DFT results

crystal & method & result \\
\hline
Pm-3m PbTiO$_{3}$ (110)/P6$_{3}$/mmc InGaO$_{3}$ (11-20) heterointerface & r2SCAN+rVV10 with HSE06 band edges & valence band offset E$_{v}$(PbTiO$_{3}$) − E$_{v}$(InGaO$_{3}$) 1.21 eV; conduction band offset E$_{c}$(PbTiO$_{3}$) − E$_{c}$(InGaO$_{3}$) 0.623 eV \\
Cmcm Sr$_{2}$Ta$_{2}$O$_{7}$ (010)/P-4m2 InGaAs$_{2}$ (001) [zincblende (100)] heterointerface, coincidence cell 2 & r2SCAN+rVV10 with HSE06 band edges & valence band offset E$_{v}$(Sr$_{2}$Ta$_{2}$O$_{7}$) − E$_{v}$(InGaAs$_{2}$) -3.41 eV; conduction band offset E$_{c}$(Sr$_{2}$Ta$_{2}$O$_{7}$) − E$_{c}$(InGaAs$_{2}$) 0.383 eV \\
Pnma MoO$_{3}$ (100)/Pbca PdSe$_{2}$ (001) heterointerface & r2SCAN+rVV10 with HSE06 band edges & valence band offset E$_{v}$(MoO$_{3}$) − E$_{v}$(PdSe$_{2}$) -2.02 eV \\
I4/mmm K2HgO2(110) on Cmcm Ta3N5(001) & r2SCAN+rVV10 with HSE06 band edges & valence band offset E$_{v}$(K$_{2}$HgO$_{2}$) − E$_{v}$(Ta$_{3}$N$_{5}$) -1.80 eV; conduction band offset E$_{c}$(K$_{2}$HgO$_{2}$) − E$_{c}$(Ta$_{3}$N$_{5}$) -0.750 eV \\
Pnma MoO3(100) on Fm-3m CdO(100) & r2SCAN+rVV10 with HSE06 band edges & valence band offset E$_{v}$(MoO$_{3}$) − E$_{v}$(CdO) -1.49 eV; conduction band offset E$_{c}$(MoO$_{3}$) − E$_{c}$(CdO) 0.835 eV \\
Cmce P(010) on P42/mnm TiO2(110) & r2SCAN+rVV10 with HSE06 band edges & valence band offset E$_{v}$(P) − E$_{v}$(TiO$_{2}$) 2.98 eV; conduction band offset E$_{c}$(P) − E$_{c}$(TiO$_{2}$) 0.00280 eV \\
Pmc21 AlGaN2(010) [wurtzite (10-10)] on Pnma SrIn2O4(001) & r2SCAN+rVV10 with HSE06 band edges & valence band offset E$_{v}$(AlGaN$_{2}$) − E$_{v}$(SrIn$_{2}$O$_{4}$) 0.976 eV; conduction band offset E$_{c}$(AlGaN$_{2}$) − E$_{c}$(SrIn$_{2}$O$_{4}$) 1.88 eV \\
Pbcn CaNb$_{2}$O$_{6}$ (100)/I-42m Zr$_{3}$GeO$_{8}$ (101) heterointerface & r2SCAN+rVV10 with HSE06 band edges & valence band offset E$_{v}$(CaNb$_{2}$O$_{6}$) − E$_{v}$(Zr$_{3}$GeO$_{8}$) 0.216 eV; conduction band offset E$_{c}$(CaNb$_{2}$O$_{6}$) − E$_{c}$(Zr$_{3}$GeO$_{8}$) -0.214 eV \\
R3m GeTe(11-20) on P3221 SiO2(01-11), fit 3 & r2SCAN+rVV10 with HSE06 band edges & valence band offset E$_{v}$(GeTe) − E$_{v}$(SiO$_{2}$) 4.49 eV; conduction band offset E$_{c}$(GeTe) − E$_{c}$(SiO$_{2}$) -2.67 eV \\
Fd-3m Ge(110) on Fd-3m ZnGa2O4(110), fit 2 & r2SCAN+rVV10 with HSE06 band edges & valence band offset E$_{v}$(Ge) − E$_{v}$(ZnGa$_{2}$O$_{4}$) 3.65 eV; conduction band offset E$_{c}$(Ge) − E$_{c}$(ZnGa$_{2}$O$_{4}$) -0.0944 eV \\
P2/c MgWO$_{4}$ (010)/Fd-3m Ge (111) heterointerface & r2SCAN+rVV10 with HSE06 band edges & valence band offset E$_{v}$(MgWO$_{4}$) − E$_{v}$(Ge) -4.13 eV; conduction band offset E$_{c}$(MgWO$_{4}$) − E$_{c}$(Ge) 0.0103 eV \\
Fd-3m C (110)/R-3m B$_{6}$O (01-12) heterointerface & r2SCAN+rVV10 with HSE06 band edges & valence band offset E$_{v}$(C) − E$_{v}$(B$_{6}$O) -0.693 eV; conduction band offset E$_{c}$(C) − E$_{c}$(B$_{6}$O) 1.81 eV \\